Sc2IrCo (Fm-3m) | GGA-PBEsol | net magnetic moment μ: 0.06 μB/atom